Computed values

Cs2NaBiI6 [Fm-3m] by r2SCAN+rVV10 -> net moment 0.00 μB per atom
LiTiPdGa [F$\bar{4}$3m] by r2SCAN+rVV10 -> volume 14.1 Å³ per atom
Li$_{2}$TiSe$_{2}$ [P$\bar{3}$m1] by r²SCAN -> density 3.97 g/cm³, energy above competing phases 97 meV/atom, cohesive energy 3.85 eV/atom
RbTaO$_{2}$F$_{2}$ [P4/mmm] by r2SCAN+rVV10 -> shear modulus 36 GPa, Young's modulus 97 GPa
HoCr$_{2}$B$_{6}$ [Immm] by GGA-PBE -> volume 9.1 Å³ per atom
CdThF6 [Pmma] by r²SCAN -> volume 12.4 Å³ per atom
NdIr$_{6}$B$_{2}$C [I4/mmm] by r2SCAN+rVV10 -> volume 13.4 Å³ per atom
TlHg$_{2}$GaTe$_{4}$ [I$\bar{4}$2m] by r2SCAN+rVV10 -> energy of formation -0.21 eV per atom
Gd$_{6}$SiS$_{7}$ [R3] by r²SCAN -> net moment 0.00 μB per atom
LaSmSb [I4/mmm] by GGA-PBEsol -> energy to lift an f electron into the empty bands, in the Hubbard-I limit 5.0 eV
L21 YAu$_{2}$In by r²SCAN -> density 11.82 g/cm³, energy above competing phases -20 meV/atom, cohesive energy 4.12 eV/atom, states at Fermi level 0.39 per eV per atom
Cs3GdI6 [R-3] by GGA-PBE -> calculated band gap 1.65 eV
bismuth telluroiodide [P3m1] by r2SCAN+rVV10 -> density 6.68 g/cm³, energy above competing phases -31 meV/atom, cohesive energy 2.58 eV/atom [observed: density 6.91 g/cm³ (experimental density)]
MnHfN2 [P3m1] by r²SCAN -> net moment 0.00 μB per atom
BeSiO$_{3}$ [I$\bar{4}$2d] by r²SCAN -> volume 10.2 Å³ per atom
Ba$_{2}$FeO$_{4}$ [C2/m] by r²SCAN -> calculated band gap 0.68 eV
NaBaFeF$_{5}$ [I4/mmm] by r²SCAN -> net moment 0.00 μB per atom
Sc$_{2}$CoNi$_{3}$Si$_{4}$ [P$\bar{4}$m2] by r²SCAN -> bulk modulus 154 GPa
Ag$_{2}$CoI$_{4}$ [I$\bar{4}$2m] by a test of r2SCAN+U+rVV10's magnetic order (no splitting calculated) -> mean altermagnetic splitting in HSE06 0.000 eV
Ta$_{2}$VCAs [Cmcm] by GGA-PBE -> volume 14.0 Å³ per atom
TlV5Se8 [Cm] by r²SCAN -> energy of formation -0.95 eV per atom
MgSeO4 [Cmcm] by HSE -> volume 12.3 Å³ per atom
ordered K$_{0.5}$Li$_{1.5}$S [P4/nmm] by derived from G0W0 with the Bethe-Salpeter equation (from r2SCAN) -> calculated mismatch between the optical gap and 5.2 eV 0.07 eV
Be$_{4}$OF$_{6}$ [P6$_{3}$mc] by r2SCAN+rVV10, at 0 K, by one route -> spontaneous polarisation 64.1 μC/cm²
NaTaS2 [P63/mmc] by r²SCAN -> density 6.33 g/cm³, cohesive energy 5.10 eV/atom
Mg$_{3}$(BO$_{3}$)(OH)$_{3}$ [P6$_{3}$/m] by r2SCAN+rVV10 -> density 2.76 g/cm³, energy above competing phases 11 meV/atom, cohesive energy 5.09 eV/atom
Ni$_{2}$FeO$_{4}$ [C2/m] by r2SCAN+U -> density 5.48 g/cm³, energy above competing phases 93 meV/atom, states at Fermi level 0.34 per eV per atom
Pb$_{2}$BeO$_{3}$ [R32] by r2SCAN+rVV10 -> energy of formation -1.73 eV per atom
MgMnCl$_{4}$ [Fdd2] by r2SCAN+U -> calculated band gap 4.60 eV
příbramite (CuSbSe2) [Pnma] by r2SCAN+rVV10 -> density 6.07 g/cm³, energy above competing phases -9 meV/atom, cohesive energy 3.33 eV/atom
Mn$_{3}$PtBe [I4mm] by r²SCAN (remark: the magnetic order is undecided) -> net moment 0.00 μB per atom
Cs$_{4}$Pb$_{4}$Sn$_{5}$ [I4], treated as non-magnetic by GGA-PBE -> density 5.03 g/cm³, cohesive energy 2.58 eV/atom